{"compound": "ThB2C2", "space_group": "P4/mbm, No. 127", "method": "r²SCAN", "crystallographic density Dx [g/cm³]": 8.28, "formation energy ΔEcp relative to the most competing phases [meV per atom]": 21, "E_coh [eV atom⁻¹]": 7.16, "DOS(EF) [per eV per atom]": 0.22}
{"compound": "CaYAlO4 (calcium yttrium aluminate)", "space_group": "I4mm, No. 107", "method": "r²SCAN", "crystallographic density Dx [g/cm³]": 4.68, "formation energy ΔEcp relative to the most competing phases [meV per atom]": 16}
{"compound": "Ir7Fe", "space_group": "Fm-3m, No. 225", "method": "r²SCAN", "crystallographic density Dx [g/cm³]": 20.73, "formation energy ΔEcp relative to the most competing phases [meV per atom]": -21, "E_coh [eV atom⁻¹]": 6.89, "DOS(EF) [per eV per atom]": 0.73}
{"compound": "BaRe2O8", "space_group": "C2/m", "observed": "BaRe2O8 (phase not stated): density 5.91 g/cm³", "method": "r²SCAN", "crystallographic density Dx [g/cm³]": 5.49, "E_coh [eV atom⁻¹]": 5.82}
{"compound": "PdZr2Se2S4", "space_group": "C2/m", "method": "r2SCAN+rVV10", "crystallographic density Dx [g/cm³]": 4.88, "formation energy ΔEcp relative to the most competing phases [meV per atom]": 203, "E_coh [eV atom⁻¹]": 4.89, "DOS(EF) [per eV per atom]": 0.37}
{"compound": "TaC2O4", "space_group": "Fmmm, No. 69", "method": "r2SCAN+rVV10", "crystallographic density Dx [g/cm³]": 4.19, "formation energy ΔEcp relative to the most competing phases [meV per atom]": 294, "E_coh [eV atom⁻¹]": 6.74}
{"compound": "ZrHfCa2N4", "space_group": "R-3m, No. 166", "method": "r²SCAN", "crystallographic density Dx [g/cm³]": 6.42, "formation energy ΔEcp relative to the most competing phases [meV per atom]": 1, "E_coh [eV atom⁻¹]": 6.21}
{"compound": "TaYPb2O6", "space_group": "Fm-3m, No. 225", "method": "r²SCAN", "crystallographic density Dx [g/cm³]": 8.85, "formation energy ΔEcp relative to the most competing phases [meV per atom]": 118, "E_coh [eV atom⁻¹]": 6.00}